DFT results

r2SCAN run on BaFe2Al9 [P6/mmm, no. 191] finished: root-mean-square displacement of Ba along one axis at 0 K = 0.043 Å, root-mean-square displacement of Fe along one axis at 0 K = 0.039 Å, root-mean-square displacement of Al along one axis at 0 K = 0.054 Å
r2SCAN + SOC run on BiTeSe [C2/m] (remark: The undoped crystal's own electrons and holes change the coefficient by 10 μV/K or more up to 10¹⁹ per cm³ at 600 K and up to 10²⁰ at 900 K, and the second set's often at heavier doping and lower temperature too. Those values hang on the gap, and on giving electrons and holes the same relaxation time. r2SCAN usually makes a gap too narrow. HSE06 gives these bands a gap of 0.33 eV) finished: carrier concentration n = p in the undoped material at 300 K = 8.6e+16 cm⁻³, carrier concentration n = p in the undoped material at 600 K = 5e+18 cm⁻³, carrier concentration n = p in the undoped material at 900 K = 2.9e+19 cm⁻³
r2SCAN + SOC run on SrP [P-62m, no. 189], n-type carriers (remark: The undoped crystal's own electrons and holes change the coefficient by 10 μV/K or more up to 10¹⁸ per cm³ at 900 K, and the second set's often at heavier doping and lower temperature too. Those values hang on the gap, and on giving electrons and holes the same relaxation time. r2SCAN usually makes a gap too narrow. HSE06 gives these bands a gap of 1.12 eV) finished: (S²σ/τ)_max at T = 300 K = 8.7 ×10¹⁰ W/(m K² s), (S²σ/τ)_max at T = 600 K = 34 ×10¹⁰ W/(m K² s), (S²σ/τ)_max at T = 900 K = 64 ×10¹⁰ W/(m K² s)
r2SCAN run on Sr2Pd4Ga3Al [P-4m2, no. 115] finished: intrinsic resistivity at 300 K = 29.0 μΩ·cm